Calculated properties

Cu3ZnCr4O12 (Im-3)
functional: r2SCAN+U
formation energy per atom: -1.55 eV atom⁻¹

layered perovskite Ti3Eu2Na2O10
functional: DFT-r2SCAN
logarithmic volume derivative of the magnetic moment: 0.18
bulk modulus −V(∂P/∂V): 129 GPa

BaCu(PO4)Cl (P212121)
functional: DFT-HSE06
theoretical smallest valence-to-conduction band separation at the same k-point: 3.51 eV

Y2NiPdAl4 (Amm2)
functional: DFT-r2SCAN
atomic volume: 18.5 Å3/atom

Y3IrPt2In3 (P-62m)
functional: DFT-r2SCAN
shortest Ir–In distance: 2.75 Å
shortest Pt–In distance: 2.86 Å
shortest Y–Pt distance: 3.03 Å

YBiO3 (R-3)
functional: DFT-r2SCAN
VB1–VB2 splitting: 0.01 eV

Sc2Cu2Sb (P4/mbm)
functional: DFT-r2SCAN
colour parameter L*: 77
color coordinate a*: 3
color parameter b*: 2
C* (CIELAB color): 4

In3ZnCa3Ge2 (P-62m, No. 189)
functional: DFT-r2SCAN
V_zz at the Ge nucleus: -13.9 ×10²¹ V/m²
asymmetry parameter η of the Ge EFG tensor: 0.00
abs(C_Q) for Ge: 65.8 MHz
highest-frequency Ge NQR line: 11.0 MHz